An O atom (bonded to 1 In and 3 Ga; 2.55 Å from the defect) at an O vacancy holding two H (charge 0; as two H on metals; the missing O was bonded to 3 In and 1 Zn; nearest metals Zn at 1.9 Å, In at 2.2 Å, In at 2.2 Å, In at 2.3 Å and Ga at 3.1 Å) in amorphous InGaZnO4 (cooled at 3 K/ps) was studied in r²SCAN (remark: such values missed their lab check; a learned potential made the glass), where its ¹⁷O quadrupolar coupling constant C_Q equals 2.47 MHz and its asymmetry ηQ of the quadrupole coupling tensor equals 0.45.

Within LAK on r²SCAN geometries, an O atom (bonded to 2 In and 1 Ga; 3.34 Å from the defect) at an O vacancy (charge 0; the missing O was bonded to 2 In and 1 Ga; nearest metals In at 1.6 Å, In at 1.8 Å, In at 2.7 Å, Ga at 2.8 Å and Ga at 3.4 Å) in amorphous In-Ga-Zn-O (In:Ga:Zn = 2:1:1) (remark: such values missed their lab check; a learned potential made the glass) is found to have a ¹⁷O quadrupolar coupling constant C_Q of 5.63 MHz.

Within r²SCAN, an O atom (bonded to 2 In and 1 Ga at 1.82 to 2.17 Å) in amorphous In-Ga-Zn-O (In:Ga:Zn = 2:2:1) (defect-free, quenched sample 7) (remark: such values missed their lab check; a learned potential made the glass) is found to have a ¹⁷O quadrupolar coupling constant C_Q of 4.58 MHz and an asymmetry ηQ of the quadrupole coupling tensor of 0.72.